{"compound": "InRhF6", "space_group": "C2/m, No. 12", "system": "2D form, number of layers: 2", "method": "r2SCAN+D3(BJ)", "mean electron mass [m_e]": 1.56}
{"compound": "ordered WS1.5Te0.5", "space_group": "C2/m, No. 12", "system": "2D form, number of layers: 2", "method": "r2SCAN+D3(BJ)", "mean electron mass [m_e]": 0.44}
{"compound": "ScSCl", "space_group": "Pmmn", "system": "sheet, 2 layers", "method": "HSE06+D3", "remark": "doubtful", "mean electron mass [m_e]": 1.12}
{"compound": "Mg2Zn4S5Te", "space_group": "Cm, No. 8", "method": "DFT (PBEsol)", "mean electron mass [m_e]": 0.18}
{"compound": "Sc3Cu2AgSe6", "space_group": "P-31m", "method": "r2SCAN meta-GGA", "mean electron mass [m_e]": 0.47}
{"compound": "NaLa2TlSeS3", "space_group": "Pm", "method": "HSE06 hybrid DFT", "mean electron mass [m_e]": 0.79}
{"compound": "NaTl2AlF6", "space_group": "Fm-3m", "method": "vdW-DF3-opt2", "mean electron mass [m_e]": 0.49}
{"compound": "CaPS3", "space_group": "R-3, No. 148", "method": "r2SCAN+D4", "mean electron mass [m_e]": 0.91}
{"compound": "Sn2Ge8S2Te7Se", "space_group": "Pm", "method": "r2SCAN meta-GGA", "mean electron mass [m_e]": 0.11}
{"compound": "PbN3Br", "space_group": "P2_1/m, No. 11", "method": "DFT (PBEsol)", "mean electron mass [m_e]": 0.95}
{"compound": "BaSrCuAsO", "space_group": "Pm, No. 6", "method": "SOGGA11", "mean electron mass [m_e]": 0.90}
{"compound": "La2GeI2", "space_group": "R-3m", "system": "sheet, 3 layers", "method": "rVV10", "mean electron mass [m_e]": 0.25}